Task: estimate the PBEsol result for Al4GeSb2Se [I-42m] (on the lattice of Ga4GeSb2Se).
Answer: calculated minimum direct band gap 0.672 eV

Q: What does r2SCAN give for KCd2InS4 [I-42m, #121] (remark: doubtful: it relaxed to a cell whose proportions differ from the given one's by over 8%)?
A: The volume is 27 A^3/atom.

Q: What does HSE06 give for Hf2TiVO8 [Pmm2, #25]?
A: The net magnetization is 0.1 Bohr magnetons per atom.

Q: What does PBEsol give for Na2ZrSO6 [R-3]?
A: The volume is 10 A^3/atom.

Q: What does rVV10 give for C30H15IN9 [P1]?
A: The maximum site-projected spin moment is 0.058 μ_B.

Task: estimate the rev-vdW-DF2 result for GeI2 [P63mc, #186].
Answer: conduction-band effective mass 0.28 m_e

Task: estimate the r2SCAN result for V2RhCo [P4/mmm, #123] (at the lattice parameters of V2RhPt).
Answer: mean NN distance 2.630 Å and ⟨d⟩ from the Co site to its 12 NNs 2.637 Å

Task: estimate the r²SCAN+rVV10 result for BAl5N5Sb [P3m1, #156].
Answer: E_f -1.1 eV/atom